DFT results

rev-vdW-DF2 gives the reaction CHCHCCH2O* → CHCHCCHO* + H* on Ru(10-15) (remark: this method missed its lab check) an energy barrier for the surface reaction from the adsorbed initial state of 0.60 eV.

RPBE//rev-vdW-DF2 predicts that the bond scission of adsorbed MoO2(C2H5)Br that gives MoO2(C2H4)Br* and H* on molybdenum (110) has an energy barrier for the surface reaction from the adsorbed initial state of 0.87 eV.